Compound  Symmetry  System  Functional  Result
B1 N1 S2 Y4  P2/m  -  r²SCAN  electronic density of states near the Fermi level (within about 0.2 eV) 0.170 states/eV per atom
Mn3CdN  Pm-3m  on the lattice of Mn3ZnN  GGA-PBEsol  electronic density of states near the Fermi level (within about 0.2 eV) 0.824 states/eV per atom; degree of spin polarisation around EF -14.86 %; maximum site-projected spin moment 1.167 μB